DFT results

| crystal | symmetry | method | result |
|---|---|---|---|
| Rb3MnRh2Sn4O14 | P-1 | r²SCAN | compression modulus 65 GPa |
| Ti3V2As3 | P63/mcm | r²SCAN+rVV10 | volume per atom 14.8 Å³/atom |